Computed values

Formula	Symmetry	Case	Theory	Remark	Maximum site-projected spin moment [μ_B]
hexagonal CFeN2	No. 194	-	hybrid DFT (HSE06)	not the ground state	3.663
NiAg2Cu4	I4mm	(100) surface, 4.1 Å film	DFT (r2SCAN)	-	0.904
orthorhombic F4LiV	No. 65	(010) slab, 10.0 Å film	hybrid DFT (HSE06)	-	1.880
gamma-Ba4O9Ta2	No. 176	Br_O defect (4-fold site), 1 in 18	TASK	doubtful: differences from other cells or methods may come from unequal k-meshes, smearings or other settings	0.609